Simulation summary

compound & space group & system & method & lowest optical phonon frequency at Γ (imaginary shown as negative) [cm⁻¹] \\
\hline
L12 Mn$_{3}$Ge & - & biaxial ε$_{∥}$ = -2%, (001) plane & DFT-PBEsol & 189.7 \\
SnPtRuSc & I$\bar{4}$m2 & - & PET-MAD-S 1.6 (machine-learned potential) & 110.9 \\